Calculated properties

r²SCAN run on amorphous InGaZnO4, O atom (bonded to 1 Ga and 2 Zn; to 2 Ga and 2 Zn without the defect; 2.27 Å from the defect) at an O vacancy holding one H (charge +1; as H on metal; the missing O was bonded to 1 In, 1 Ga and 2 Zn; nearest metals Zn at 2.1 Å, Ga at 2.1 Å, In at 2.1 Å, Zn at 2.3 Å and Zn at 3.3 Å) (remark: such values missed their lab check; a learned potential made the glass; the sign means little, as η is near 1) finished: ¹⁷O quadrupolar coupling constant C_Q = 4.16 MHz, asymmetry parameter η of the electric field gradient tensor = 0.90